Simulation summary

rhombohedral LaAlO3 [R-3c], vacancy of O next to a vacancy of O
functional: HSE06
remark: shallow levels aren't counted
highest stable charge: 4 e
lowest stable charge: 0 e